At the PBEsol level, hexagonal Zr2N2Te [P63/mmc] shows a lowest optical phonon at the zone centre (negative if imaginary) of 69.83 cm⁻¹.

According to MACE-MPA-0 (machine-learned potential), Li2CdGeSe2Te2 [Fmm2] has a shear modulus (Hill average) of 11.55 GPa, a Young's modulus (Hill average) of 30.23 GPa, a Poisson's ratio (Hill average) of 0.308, a longitudinal speed of sound in a polycrystal of 3.071 km/s, a transverse speed of sound in a polycrystal of 1.617 km/s and an elastic Debye temperature of 175.7 K.